First-principles data

tetragonal SnMgBa (space group P4/nmm) by r²SCAN -> formation energy per atom -0.70 eV atom⁻¹